| crystal | space group | case | theory | remark | result |
|---|---|---|---|---|---|
| rhombohedral In4BP5 | R3m, no. 160 | - | PET-OMat-S (machine-learned potential) | without LO-TO splitting | highest-frequency Γ mode without LO–TO splitting 691 cm⁻¹ |
| tetragonal NbPdGe | I4/mmm, no. 139 | - | GGA-PBEsol | - | K_0 196 GPa |
| monoclinic CsKH2S2 | Pm, no. 6 | (100) plane strained biaxially by +1% | r²SCAN | without LO-TO splitting | highest-frequency Γ mode without LO–TO splitting 2659 cm⁻¹ |
| Ir3Au | R-3m | - | GGA-PBEsol | - | min. optical phonon freq. at Γ (imag. as negative) 61.35 cm⁻¹ |
| CrB-type yttrium monosilicide | - | [100] axis strained by +1.6%, remaining dimensions unchanged | HSE | without LO-TO splitting | highest-frequency Γ mode without LO–TO splitting 343 cm⁻¹ |
| trigonal Ti2SiO6 | P-31m, no. 162 | - | M08-SO | - | calculated minimum vertical band gap 7.089 eV |
| Na2CuBi | Cmcm | - | GGA-PBEsol | - | E_form -0.2 eV/atom |
| orthorhombic Sn2Si2CGe3 | Amm2, no. 38 | -1.5% uniaxial strain parallel to [001] | HSE | without LO-TO splitting | highest-frequency Γ mode without LO–TO splitting 549 cm⁻¹ |